DFT results

compound & case & functional & remark & q_B(reacting C, TS) from Bader charge analysis [e] & q_B(reacting H, TS) from Bader charge analysis [e] \\
\hline
bare W(110) & reaction MeSH → CH3S* + H* (by C-H scission; MeSH = methanethiol), 1.13 nm² cell & r2SCAN+rVV10 & - & -0.30 & -0.07 \\
Cu (111), bare & reaction Hf(NMe2)4 → C8H23HfN4* + H* (by C-H scission; Hf(NMe2)4 = tetrakis(dimethylamido)hafnium) at a full inhibitor layer of pyrrole (bound by pyrrole → C4H4N* + ½ H2; 4.0 per nm²), in-plane cell area 1.48 nm² & r2SCAN+rVV10 & the inhibitors move aside, over an unknown barrier & 0.56 & -0.23 \\
Ru (0001), bare & reaction Ru(tmm)(CO)3 → C7H5O3Ru* + H* (by C-H scission; Ru(tmm)(CO)3 = tricarbonyl(trimethylenemethane)ruthenium) at a full inhibitor layer of isopropanol (bound by iPrOH → C3H7O* + ½ H2; 3.8 per nm²), in-plane cell area 1.57 nm² & r2SCAN+rVV10 & - & -0.39 & -0.03 \\